Calculations on WS3 (Pm-3m) (at 3 GPa) with DFT (LDA) yield an average DOS within approximately ±0.4 eV of the Fermi level of 0.590 states/eV per atom.
With DFT (LDA), we obtain for Bi2SbS3 (#156) an average DOS within approximately ±0.4 eV of the Fermi level of 0.143 states/eV per atom.
With PBE+D3(BJ), we obtain for V4S3Se2Te3 (#156) an average DOS within approximately ±0.4 eV of the Fermi level of 0.628 states/eV per atom, a spin polarization P close to the Fermi level of -25.79 % and a largest local magnetic moment (spin contribution) of 0.825 μ_B.
With LDA+SOC, we obtain for rhombohedral Sb (R-3m) (remark: doubtful) an average DOS within approximately ±0.4 eV of the Fermi level of 0.182 states/eV per atom.
Calculations on Pu2C3-type Y2C3 (+2.25% biaxial strain in the (001) plane, other dimensions held) with DFT (LDA) yield an average DOS within approximately ±0.4 eV of the Fermi level of 0.359 states/eV per atom.
With DFT-PBE, we obtain for NbWO4 (P21/c) an average DOS within approximately ±0.4 eV of the Fermi level of 0.942 states/eV per atom.
Calculations on Mo3TaS6Se2 (#156) (-3% biaxial strain in the (0001) plane) with GFN1-xTB (tight binding) (remark: doubtful: it relaxed to a cell whose proportions differ from the given one's by over 8%) yield an average DOS within approximately ±0.4 eV of the Fermi level of 0.222 states/eV per atom, a strain energy per atom of 19.38 meV/atom and a mean in-plane stress (negative in compression) of -6.062 GPa.
Calculations on Ni4Bi3Sb (#164) (P-3m1 order with 25% unlike pairs) with DFT-PBEsol yield an average DOS within approximately ±0.4 eV of the Fermi level of 0.598 states/eV per atom and a relative energy vs. P-6m2 ordering of 0.116 meV/atom.